rev-vdW-DF2 run on Ge4SSe2Te [Pm] finished: formation enthalpy = -0.21 eV per atom
DFT (LDA) run on wurtzite AlP [P63mc] finished: formation enthalpy = -0.60 eV per atom [observed: AlP (zinc blende, F-43m): formation enthalpy -167 kJ/mol (298 K)]
DFT-PBEsol run on GeWO5 [Pm] finished: formation enthalpy = -1.81 eV per atom
DFT-r2SCAN run on Al3AsSb2 [Imm2] (remark: doubtful: it includes the strain energy of another functional's geometry) finished: formation enthalpy = -0.36 eV per atom
DFT-PBEsol run on HfSrO3 [P4/mbm] finished: formation enthalpy = -3.50 eV per atom [observed: HfSrO3 (monoclinic): formation enthalpy -1827 kJ/mol]
WC run on SnNbBa2O6 [I4/m] finished: formation enthalpy = -2.76 eV per atom
DFT-r2SCAN run on calcite-type AlBO3 [R-3c] finished: formation enthalpy = -3.00 eV per atom
DFT-PBE run on AlYO3 [R32] (remark: doubtful: it includes the strain energy of another functional's geometry) finished: formation enthalpy = -3.11 eV per atom [observed: AlYO3 (perovskite, Pnma): formation enthalpy -1813.4 kJ/mol (298 K)]